Mg transport along the (112̄1)/[11̄00] symmetric tilt grain boundary in hexagonal close-packed Ru
functional: RPBE
remark: the same calculation in r2SCAN missed its lab check
E_m of the substitutional Mg–Ru vacancy pair along [11̄00]: 1.50 eV
E_m of the substitutional Mg–Ru vacancy pair along [112̄6̄]: 1.50 eV